Calculated properties

According to PBEsol, interstitial B at the Σ3 (111)[1-10] STGB in CsCl-structured RuAl (1.62 solutes per nm² of boundary) (remark: not checked against measurements) has a segregation energy at the most favourable site relative to the corresponding bulk RuAl site, negative if bound of -0.25 eV.